Simulation summary

perovskite-phase CaTiO3 with Si occupying 1 of the Ti sites in 8 formula units (P-1, cell relaxed at zero pressure, pseudocubic frame with a ≤ b ≤ c) was studied in PBEsol on r2SCAN+rVV10 geometries (remark: not checked against measurements), where its average a-axis dynamical effective charge of silicon equals 5.12 e, its site-averaged b-axis Born effective charge of silicon equals 5.03 e, its average c-axis Born charge of silicon equals 5.16 e, its average a-axis dynamical effective charge of oxygen equals -3.02 e, its site-averaged b-axis Born effective charge of oxygen equals -3.02 e and its average c-axis Born charge of oxygen equals -3.02 e.